Computed values

* undercoordinated Si site (one dangling bond, back bonds to Ge, O and Si) with additional fluorine near the interface of HfO₂/SiO₂ on (001)-oriented Si₀.₅Ge₀.₅ pseudomorphically strained to Si, 0.6 Å into the Si₀.₅Ge₀.₅ from interface 1, its upper (001) face against SiO₂: HSE06 (remark: one site in one model; the site was built around H, so may be tight; a lower structure may be missing; not checked against measurements) binding energy (positive if bound) relative to interstitial F 6.6 Å into the Si0.5Ge0.5 (Fermi level at the VBM of Si0.5Ge0.5) 3.09 eV, binding energy (positive if bound) relative to interstitial F 6.6 Å into the Si0.5Ge0.5 (Fermi level at mid-gap of Si0.5Ge0.5) 3.40 eV, binding energy (positive if bound) relative to interstitial F 6.6 Å into the Si0.5Ge0.5 (Fermi level at the CBM of Si0.5Ge0.5) 3.03 eV